Calculated properties

HISS run on O interstitial near the amorphous HfO2/amorphous InGaZn4O7 interface, a-HfO2 side, 4.3 Å from interface 1, nearest neighbors 2 Hf and 1 O (q = +2), 3 Hf (q = -2) (remark: one site in one model; a metastable level in HSE06; not converged with the cell's size; the same calculation in HSE06 missed its lab check) finished: E(+2/0) − E_V, with E_V of amorphous InGaZn4O7 = 1.42 eV, E(-1/-2) − E_V, with E_V of amorphous InGaZn4O7 = 2.03 eV
HISS run on an O vacancy with added 2 H near the interface of amorphous Al2O3 on amorphous InGaZn4O7, 6.4 Å into the amorphous InGaZn4O7 from interface 1 (remark: one site in one model; a metastable level in HSE06; the glass itself may hold the carrier; the passivant doesn't stay bonded at the defect; includes a wider rearrangement of the stack; the same calculation in HSE06 missed its lab check) finished: E(+4/+3) − E_V, with E_V of amorphous InGaZn4O7 = 3.20 eV